r2SCAN meta-GGA run on cubic tantalum (space group No. 229), free-standing 2.34 nm thick (110) film, 10 monolayers, 300 K, transport along [001] (remark: not checked against measurements) finished: ballistic conductance per width = 49.8 G₀/nm, ballistic conductance per cross-sectional area = 1.65 ×10¹⁵ S/m², ratio to the bulk's ballistic conductance per area = 0.936, ratio to the bulk's conductivity (at the same constant relaxation time) = 0.846
scalar-relativistic LDA run on isolated neutral Ca–Hf atom pair, lowest-energy state found, classical scattering from the repulsive branch, as a function of c.m. collision energy (remark: not checked against measurements) finished: momentum-transfer cross section (at 100 eV) = 4.19 Å², momentum-transfer cross section (at 300 eV) = 2.60 Å², momentum-transfer cross section (at 1000 eV) = 1.42 Å², momentum-transfer cross section (at 3000 eV) = 0.744 Å²
DFT (PBEsol) run on cubic tantalum carbide (space group No. 225), randomly placed Ta vacancies, 12.0 defects per 100 lattice sites, i.e. 24% of the Ta sublattice (remark: some light atoms bonded to each other) finished: root-mean-square displacement of the atoms from their lattice sites = 0.34 Å, largest principal strain against the perfect crystal at equal volume (in any cell, uncertain by up to 2 points) = 0.8 %
r2SCAN on HSE06 geometries run on silicon, pair made of substitutional N and substitutional Pt, charge 0, spin 1/2, about C1 symmetry, nucleus: Si with 4 Si at 2.35 to 2.37 Å, 3.83 Å from the atom with the most spin (remark: this charge is never the stable one; the isotropic part lacks core polarization) finished: isotropic ²⁹Si hyperfine coupling a = -41.2 MHz, axial ²⁹Si hyperfine coupling b (A∥ = a + 2b) = -4.30 MHz
RPBE//rev-vdW-DF2 run on CH₂CHCH₂-covered Ni/Si-terminated NiSi(111), 1.16 nm² surface supercell (remark: not checked against measurements) finished: mean formation energy per adsorbate (0.9 per nm², against CH4(g) and H2(g)) = 2.25 eV, mean formation energy per adsorbate (1.7 per nm², against CH4(g) and H2(g)) = 2.31 eV, mean formation energy per adsorbate (2.6 per nm², against CH4(g) and H2(g)) = 2.36 eV, mean formation energy per adsorbate (3.5 per nm², against CH4(g) and H2(g)) = 2.94 eV, mean formation energy per adsorbate (5.2 per nm², against CH4(g) and H2(g)) = 3.60 eV
optB86b-vdW run on R-stacked 2L-MoS₂ halfway along the sliding coordinate connecting the AbA BcB and AbA CaC states, stacking written from the bottom layer up, anion sites capitalized (remark: not checked against measurements; sensitive to the choice of valence shells) finished: energy relative to AbA BcB stacking = 15.43 meV per unit cell, interlayer spacing between the facing atomic planes = 3.153 Å
ωB97M-V without VV10//ωB97X-D3(BJ) run on gaseous WCl(OH), name: chloro(hydroxo)tungsten (remark: not checked against measurements; a ground state's spin is unsure) finished: mean static electronic polarizability = 10.2 Å³
DFT (PBEsol) run on ZrO₂ in the tetragonal P42/nmc phase with 6.25% silicon substitution on the cation sublattice, epitaxially strained to the (001) plane of the polar phase at 0% biaxial strain, in its own lowest-energy orientation, single Zr₃₀Si₂O₆₄ SQS (remark: not checked against measurements; the tetragonal cell is distorted, and is tetragonal only on average) finished: mean optical permittivity = 5.36
r2SCAN+rVV10//rev-vdW-DF2 run on BHCl on Rh(111) (remark: the same calculation in rev-vdW-DF2 missed its lab check; the slab's lower magnetic state isn't used) finished: formation energy (against BH3(g), HCl(g) and H2(g)) = -2.66 eV
scalar-relativistic LDA run on isolated neutral Nb–W atom pair, state: lowest found, energy reference: free atoms (remark: not checked against measurements) finished: interaction energy (0.8 Å apart) = 601.6 eV, interaction energy (0.9 Å apart) = 354.8 eV, interaction energy (1 Å apart) = 209.7 eV
PBEsol ΔSCF on HSE06 geometries run on SiO₂/GaN (polar faces), O atom (bonded to 3 Si at 1.75 to 1.82 Å; 4.6 Å from the defect's centre; 4.4 Å into the amorphous SiO2 from the interface at the Ga face (0001) of GaN) at an O vacancy (charge +2; 3.6 Å into the amorphous SiO2 from the interface at the Ga face (0001) of GaN) in a stack (remark: atoms' shifts narrowly missed their lab check; one small model of the interface; atoms move off their sites) finished: core-level O 1s binding-energy shift (relative to the mean line inside the amorphous SiO2 without the defect) = 2.68 eV, initial-state part of the O 1s shift (relative to the mean line inside the amorphous SiO2 without the defect) = 3.13 eV, final-state (screening) part of the O 1s shift (relative to the mean line inside the amorphous SiO2 without the defect) = -0.45 eV
rev-vdW-DF2//r2SCAN+rVV10 run on amorphous-phase HfF₄, reaction HfI2* + F* + HI(g) → HfI3* + HF(g) at a top Hf atom (originally bonded to 6 F), surface unit cell of 1.39 nm² (remark: not checked against measurements; a state may be metastable; one site of one small amorphous model) finished: reaction energy of the ligand's uptake = 0.63 eV
ωB97M-V//ωB97X-D3(BJ) run on gaseous TaCl4(OEt), name: tetrachloro(ethoxo)tantalum (remark: not checked against measurements) finished: vertical ionization energy = 10.88 eV, adiabatic ionization energy = 9.72 eV, vertical electron affinity = 1.94 eV, adiabatic electron affinity = 2.25 eV, anion vertical detachment energy = 2.57 eV
r2SCAN meta-GGA run on cubic iridium (space group No. 225), Cr on Ir's site at the top of the slip by 1/6[11-2] on (111) (remark: not checked against measurements) finished: segregation energy (on the site nearest the fault plane, negative if bound) = 0.049 eV, segregation energy (on the lowest site near the fault, negative if bound) = -0.102 eV, change in the fault energy per 1% of sites (estimated for a dilute random solution) = -1.6 mJ/m²
ωB97X-D3(BJ) run on the gas-phase ligand exchange Nb((CH3)3CN)(N(CH3)2)3 + Al(CH3)3 → Nb((CH3)3CN)(N(CH3)2)2(CH3) + Al(N(CH3)2)(CH3)2 finished: Al-N distance (new bond in the second product) = 1.78 Å, Al-N Mayer bond order (new bond in the second product) = 1.14, Hirshfeld charge on the Al in the second product = 0.57 e
transition-state theory on ωB97M-V//r2SCAN+rVV10 run on amorphous SiO₂ surface bearing 4.1 OH groups per nm², reaction [C2H3O2]* + RuCp2 → C5H5* + [C2H3O2]Ru(C5H5) (RuCp2 = bis(cyclopentadienyl)ruthenium) at a full inhibitor layer of acetic acid (bound by AcOH + OH* → C2H3O2* + H2O; 3.4 per nm²), less one molecule per cell,, A = 1.45 nm², P = 10 Pa (remark: not checked against measurements; from a constrained structure, not a true saddle; one patch of a glass that a learned potential made; the slab has a lower form; with estimated vibrations) finished: log10 of the rate constant of the reaction from the adsorbed state in s⁻¹ (250 °C) = -19.4
harmonic transition-state theory on r2SCAN+rVV10//rev-vdW-DF2 run on the reaction CH2NC(CH3)NCH* → CH2NC(CH3)NC* + H* on Ni-terminated δ-Ni2Si(100) (axes b < a < c) (remark: the same calculation in rev-vdW-DF2 missed its lab check on barriers) finished: log10 of the forward rate constant in s⁻¹ (200 °C) = 8.2, log10 of the forward rate constant in s⁻¹ (300 °C) = 9.2, log10 of the forward rate constant in s⁻¹ (400 °C) = 9.8, log10 of the backward rate constant in s⁻¹ (300 °C, per site at unit coverages) = 9.8
HSE06 hybrid DFT run on wurtzite Al₀.₆₇Sc₀.₃₃N containing 2.08 at.% gadolinium relative to total cations, fully relaxed Al₃₁Sc₁₆GdN₄₈ supercell, one special quasi-random structure (remark: the same calculation in r2SCAN+rVV10 missed its lab check) finished: electromechanical coupling kt² = 21.6 %
LAK on r2SCAN geometries run on InGaZnO₄ (amorphous), Zn atom (bonded to 4 O; 3.29 Å from the defect) at interstitial H (charge -1; as H on metal; nearest metals In at 1.9 Å, Zn at 2.1 Å, Ga at 2.1 Å, Zn at 2.3 Å and In at 3.1 Å) (remark: such values missed their lab check; a learned potential made the glass; usually not the lowest form at this charge) finished: quadrupole coupling C_Q of ⁶⁷Zn = -31.7 MHz
LAK on r2SCAN geometries run on amorphous oxide of In and Ga in the atomic ratio 1:2, O atom (bonded to 3 Ga at 1.86 to 1.93 Å), defect-free, melt-quenched sample 2 (remark: such values missed their lab check; a learned potential made the glass) finished: quadrupole coupling C_Q of ¹⁷O = 5.19 MHz
r2SCAN+rVV10 run on Cu_6 cluster on the clean Ti-terminated TiN(111) surface, lowest-energy isomer identified, without surface reaction (remark: this method missed its lab check; a larger cell may hold a lower, longer shape; the program warned about an electronic state; the slab's magnetism may be an artefact) finished: energy to detach one atom as an isolated adatom = 0.39 eV
PBEsol on r2SCAN geometries run on Li interstitial in a-Ta₂N, relaxation started from the biggest holes in the network, averaged over sites (remark: not checked against measurements; a learned potential made the glass; the glass settled further at some sites) finished: solution energy (against bulk Li) = -0.29 eV
PBE0-D3(BJ)//ωB97X-D3(BJ) run on gas-phase silylation MoH2Cp2 + SiH4 → MoH(SiH3)Cp2 + H2 (remark: not checked against measurements) finished: activation enthalpy at 298 K (from separated reactants, singlet path) = 174.7 kJ/mol
transition-state theory on r2SCAN+rVV10 run on amorphous Al2O3 with 7.2 OH per nm², reaction Hf(NEtMe)4 → Hf(NEtMe)3* + NEtMe* (Hf(NEtMe)4 = tetrakis(ethylmethylamido)hafnium), 2.22 nm² cell, gas at 10 Pa (remark: this method missed its lab check on sticking probabilities; includes a surface proton's move; one patch of a glass that a learned potential made; the product can fall back, so it assumes a further step that takes 1 s; the slab has a lower form; with estimated vibrations) finished: log10 of the net rate per site in s⁻¹, ignoring competing reactions (150 °C) = -2.9, log10 of the net rate per site in s⁻¹, ignoring competing reactions (250 °C) = -5.6, log10 of the net rate per site in s⁻¹, ignoring competing reactions (350 °C) = -7.6, log10 of the net rate per site in s⁻¹, ignoring competing reactions (450 °C) = -9.0
ωB97M-V//ωB97X-D3(BJ) run on gas-phase reaction Ru(dmbd)(CO)2 + cyclo[NHSiH2NHSiH2] → RuH(cyclo[NSiH2NHSiH2])(dmbd)(CO)2, second reactant: a molecular model of a silazane ring of two Si; surface modeled: silicon nitride; dmbd: 2,3-dimethylbutadiene (remark: not checked against measurements; the pair has a much lower bound form, so the molecule may stay on the site instead; a structure keeps a stray imaginary mode) finished: reaction enthalpy at 298 K = -4.3 kJ/mol, Gibbs energy of reaction at 100 °C and 1 bar = 64.8 kJ/mol, Gibbs energy of reaction at 200 °C and 1 bar = 83.6 kJ/mol, Gibbs energy of reaction at 300 °C and 1 bar = 102.2 kJ/mol, Gibbs energy of reaction at 400 °C and 1 bar = 120.7 kJ/mol
B2GP-PLYP-D3(BJ)//ωB97X-D3(BJ) run on gas-phase ion-pair formation e⁻ + Ir(hfac)(CO) → Ir(hfac)⁻ + CO⁺ + e⁻, hfac: hexafluoroacetylacetonato (remark: not checked against measurements) finished: thermochemical threshold energy at 0 K = 15.65 eV
r2SCAN meta-GGA run on In₂O₃ (amorphous), In atom (bonded to 5 O; 2.54 Å from the defect) at interstitial H (charge +1; as a hydroxyl; nearest metals In at 2.5 Å, In at 2.5 Å, In at 2.7 Å, In at 2.8 Å and In at 2.9 Å) (remark: such values missed their lab check, which had only other elements; a learned potential made the glass) finished: quadrupole coupling C_Q of ¹¹⁵In = -108 MHz, field-gradient asymmetry η = 0.42
PBEsol on rescaled r2SCAN geometries run on WC (space group P-6m2), free-standing 0.51 nm thick (10-10) film, 4 atomic layers, unlike faces with the top one C-terminated, 300 K, current along [0001] (remark: not checked against measurements; functionals differ widely on its moments) finished: ballistic conductance per width = 8.62 G₀/nm, ballistic conductance per cross-sectional area = 1.33 ×10¹⁵ S/m², ratio to the bulk's ballistic conductance per area = 5.42, ratio to the bulk's conductivity (at the same constant relaxation time) = 3.54, share of the ballistic conductance in the better-conducting spin channel = 55 %
a collision-limit estimate on ωB97M(2)//PBE0-D3(BJ) run on gas-phase reaction BiCl2(NMe2) → BiCl2 + NMe2 (remark: not checked against measurements) finished: log10 of an upper bound on the high-pressure rate constant in s⁻¹ (200 °C) = -2.5, log10 of an upper bound on the high-pressure rate constant in s⁻¹ (300 °C) = 1.3, log10 of an upper bound on the high-pressure rate constant in s⁻¹ (400 °C) = 3.9
transition-state theory with Eckart tunneling on ωB97M-V//ωB97X-D3(BJ) run on the gas-phase oxidative addition CoCl2 + HCl → CoHCl3 (remark: this method missed its lab check on rates; in ωB97M-V at 300 °C it's limited by the product's own Gibbs energy, so only an upper bound; spin-contaminated; a species has a lower, rearranged form; needs a change of spin, so may be far slower; may be far slower at low pressure; a path in another spin may be far faster) finished: log10 of the rate constant in cm³ molecule⁻¹ s⁻¹ (100 °C, doublet path, high-pressure limit) = -45.5, log10 of the rate constant in cm³ molecule⁻¹ s⁻¹ (200 °C, doublet path, high-pressure limit) = -38.4, log10 of the rate constant in cm³ molecule⁻¹ s⁻¹ (300 °C, doublet path, high-pressure limit) = -33.7, log10 of the rate constant in cm³ molecule⁻¹ s⁻¹ (400 °C, doublet path, high-pressure limit) = -30.4
RPBE//rev-vdW-DF2 run on elementary step *Al(CH₃)₃F + *RuF₄ → *Al(CH₃)₂F + *Ru(CH₃)F₄ on the Ru(0001) surface (remark: a bond is so stretched that an adsorbate may be little more than its pieces; a pose with a barely broken bond is lower; the path may not begin at the reactant's pose; only an estimate, as no saddle converged; a reactant or product has no intact minimum; further bonds break past the saddle) finished: activation barrier from the separately adsorbed reactants = 1.41 eV
LC-ωPBE-D3(BJ)/SMD//B3LYP-D4 run on bond-cleaving attack of HF, accompanied by AcOH, on the Si–N bond of the Si3N4 cluster model Si(NH₂)₃-NH₂ in water, associative route in 1 M pre-associated etchant with 3 extra explicit solvent waters (remark: this method missed its lab check; in ωB97M-V/SMD it lies below a neighboring minimum, so is no barrier from that side) finished: Gibbs energy of the second transition state relative to the separated reactants (H transfer, 25 °C) = -59.3 kJ/mol, Gibbs energy of the third transition state relative to the separated reactants (Si-O forms, 25 °C) = -44.7 kJ/mol, Gibbs energy of the fourth transition state relative to the separated reactants (H transfer, 25 °C) = -58.2 kJ/mol